DFT results

At the HSE06 (relaxed in HSE06) level, an interstitial O2 molecule in amorphous In-Zn oxide (In:Zn = 1:3) (at a site beside a void where it rests at charge 0 as a triplet O2 molecule, with O bonded to no metal, and O bonded to Zn at 2.27 Å, Fermi level at the conduction band minimum, against O2 gas) (remark: a learned potential made the glass; not checked against measurements, and a related check on crystals missed; without dispersion; one site in one model; includes a lasting rearrangement of the glass) shows a formation energy (charge -2) of 0.28 eV.
According to r²SCAN+rVV10, the 90° H-T (head-to-tail) DW with wall plane (101) in HfO2 (Pca2_1, No. 29) (a twin that exchanges a and c, by the operation (c,b,a)) has a mean bond length of Hf (inside a domain) of 2.143 Å, a mean bond length of Hf (at the wall) of 2.154 Å and a mean bond length of Hf (at the moving wall's transition state) of 2.176 Å.
According to HSE06 hybrid DFT, V_O–N complex near the a-HfO2/a-InGaZn4O7 interface (2.7 Å into the amorphous InGaZn4O7 from interface 1) (remark: one site in one model; this method missed its lab check) has an isotropic N-14 hyperfine coupling of the atom with the most spin (charge state +3) of 25.3 MHz.
According to r2SCAN meta-GGA, zirconium-doped wurtzite AlN (6.25% of the cation sites) with 2.08% compensating cation vacancies ((0001) film at -2% biaxial strain, one quasi-random Al44Zr3N48 cell, single domain) (remark: not checked against measurements) has an elastic constant C11 of 399 GPa, an elastic constant C12 of 167 GPa, an elastic constant C13 of 116 GPa, an elastic constant C33 of 350 GPa and an elastic constant C44 of 104 GPa.
At the r²SCAN with semicore states level, an O atom (bonded to 1 In and 3 Zn at 1.94 to 2.31 Å) in amorphous InZnO_x (In/Zn = 1/2) (defect-free, quenched sample 1) (remark: such values missed their lab check; a learned potential made the glass; the sign means little, as η is near 1) shows a quadrupole coupling C_Q of ¹⁷O of 1.91 MHz.
According to r²SCAN+rVV10, MeSO3H adsorbed on hydroxylated anatase TiO2(001), with 4.7 terminal OH per nm² (coverage 0.78 per nm², intact) (remark: the real surface's reconstruction is left out; at best metastable, as a reacted form is lower in r2SCAN+rVV10) has a net Bader charge on the adsorbate of -0.01 e and a vacuum level shift on adsorption of 0.30 eV.
At the B2GP-PLYP-D3(BJ)//ωB97X-D3(BJ) level, the gas-phase ion-pair formation e⁻ + TeCl(NMe2) → Te(NMe2)⁺ + Cl⁻ + e⁻ (remark: not checked against measurements) shows a thermochemical threshold energy at 0 K of 6.57 eV.
At the r²SCAN+rVV10 level, tetragonal (P42/nmc) ZrO2 with Sr on 3.12% of the cation sites and compensating vacancies on 1.56% of the O sites (clamped to the polar phase's (001) plane at -3% biaxial strain, in its own lowest orientation, one quasi-random Zr31SrO63 cell) (remark: not checked against measurements) shows a theoretical band gap (counting any defect levels) of 4.31 eV.